Computed values

## N(CH3)2 adsorbed on Al/Rh-terminated RhAl(110) precovered with 11.9 Al per nm², 1.01 nm² cell
rev-vdW-DF2 results
d$_{min}$(N–Al), adsorbate N to surface Al: 2.01 Å
length of the C–H bond in the adsorbed state: 1.10 Å
length of the C–N bond in the adsorbed state: 1.48 Å